Computed values

When Ga3AlSb4 (gallium aluminum antimonide) (No. 38) (uniaxial strain ∥ [010]: +2%) is calculated with DFT (LDA), the strain energy E_s is 2.748 meV atom⁻¹ and the applied uniaxial stress (σ > 0 for tension) is 1.589 GPa. When PbSnSSe (No. 38) is calculated with DFT (LDA), the calculated energy gap is 0.58 eV. We ran MACE-MPA-0 (machine-learned potential) on CaSm (R-3m) and found that its min. optical phonon freq. at Γ (imag. as negative) is 52.90 cm^-1. We ran DFT (PBEsol) on TiTaAlC (P-3m1) (P-3m1 order with 17% unlike pairs) and found that its mean atomic volume is 13.9 Å3/atom.